DFT results

1. 3C-AlN, +2.4% shear strain between [001] and [110]: GGA-PBEsol lowest zone-centre optic mode frequency (negative when imaginary) 640.4 cm-1